1. Al2Co4MoTa (P4/mmm, no. 123): OFR2 formation energy -0.38 eV atom⁻¹
2. Bi2In9Sn (P4/mmm, no. 123), -0.5% (001) biaxial strain: PET-MAD-S 1.6 (machine-learned potential) V/N 27.3 Å3/atom